DFT results

| Compound | Symmetry | Theory | Remark | Excess enthalpy over a mechanical mixture of Pm-3m BaTiO3 and Pm-3m SrTiO3 [meV atom⁻¹] |
|---|---|---|---|---|
| BaSr2Ti3O9 | P-3m1 | TPSS | doubtful: it includes the strain energy of another functional's geometry | 4.692 |